According to dielectric-dependent r²SCAN hybrid on r²SCAN geometries, Cu substituting for Si at the Si core of an intrinsic (vacancy-type) Frank partial in SiC (P6_3mc) (4H polytype, b = 1/4[0001], ξ along ⟨11-20⟩, faulted (0001) plane, lowest-energy core among those searched, 12.3 Å line length per defect) (remark: the same calculation in r2SCAN missed its lab check in Si; the clean core has a lower form, which was corrected for) has a segregation energy to the dislocation for charge state -1, sign chosen so that positive means attraction of 3.09 eV.